Al3Y (P63/mmc), 0.2 at.% excess Al
functional: r2SCAN + dilute-defect thermodynamics
remark: this method missed its lab check on diffusion in compounds; a lower path may exist
Q_eff(V_Y, ⟂ c, 300 °C) = E_f + Em: 4.29 eV
in-plane (⟂ c) effective diffusion activation energy at 300 °C, divacancy mechanism, including formation and migration terms: 4.92 eV
effective activation energy of diffusion perpendicular to the c axis at 300 °C, Y interstitial mechanism, formation and migration included: 8.24 eV